First-principles data

Calculations on the CHCHCHCO + O → CCHCHCO + OH reaction with all species adsorbed on Ru(0001) with r2SCAN+rVV10//rev-vdW-DF2 (remark: not checked against measurements) yield a reaction energy relative to isolated adsorbed species, without coadsorbate interactions of 0.40 eV.